formula, space group, functional, compression modulus [GPa]
NiB (nickel monoboride), P63/mmc, PBEsol, 274
CrV5F24, P-1, r²SCAN+rVV10, 30
ordered Ba1.5Sr0.5Si, P21/m, PBEsol, 27
Th8Zn5Ga3Si10, P3m1, r²SCAN, 106
ordered Mg0.2Zn0.8O, I-4, r²SCAN, 144
ZrNbTe8, P4/mcc, r²SCAN+rVV10, 38
tetragonal lithium manganese dioxide, -, r²SCAN+U, 113
Sc6Ni16Ge7, Fm-3m, r²SCAN, 162